DFT results

chlorinated monoclinic HfO2(-111) with 2.3 terminal and 6.9 bridging Cl per nm², recoil ejection of Cl from the surface, kick along the outward normal to the Cl atom, which has 3 Cl-Hf bonds to the surface and lies 0.47 Å below the highest atom, 1.31 nm² cell at 0 K, one trajectory after a recoil of 5.999 eV
functional: r2SCAN molecular dynamics
remark: the fragment may still share charge with the slab where its flight was stopped
magnetic moment within the Cl's atomic spheres (at 9.34 fs): 0.00 μB
magnetic moment within the Cl's atomic spheres (at 19.93 fs): 0.00 μB
magnetic moment within the Cl's atomic spheres (at 32.05 fs): 0.00 μB
magnetic moment within the Cl's atomic spheres (at 43.55 fs): 0.00 μB
magnetic moment within the Cl's atomic spheres (at 59.26 fs): 0.00 μB
magnetic moment within the Cl's atomic spheres (at 76.92 fs): 0.00 μB